Calculated properties

compound; system; method; remark; result
monoclinic ZrO2(-111) hydroxylated to 4.5 bridged OH groups/nm²; Si atom (bonded to 2 Cl and Si, and to 2 O of the surface) of intact adsorbed Si2Cl6, areal coverage of 0.75 per square nanometer; HSE06 ΔSCF on r2SCAN+rVV10 geometries; "its lab check passed, but had no case like this; partly dissociated, with a bond stretched by over 18%; a bond of the surface opens"; Si 2p3/2 BE (vs. E_vac of the adsorbate-free surface, one-point calibration to experiment) 107.12 eV
clean (10-10) surface of β-Si3N4; "surface Si atom (bonded to 3 N, and to Cl of the adsorbate; 0.4 Å above the adsorbate-free surface's top heavy atom; Si-N 1.69 to 1.76 Å, Si-adsorbate Cl 2.04 Å; one of 2 alike) beside reacted ZrCl4 (split into Cl2Zr (on N and Si) and 2 × Cl (on Si)), areal coverage of 0.76 per square nanometer"; HSE06 ΔSCF on r2SCAN+rVV10 geometries; "its lab check passed, but had no case like this; other products may be lower"; "Si 2p3/2 BE (vs. E_vac of the adsorbate-free surface, one-point calibration to experiment) 108.07 eV; XPS chemical shift of Si 2p3/2 from the substrate component 0.63 eV"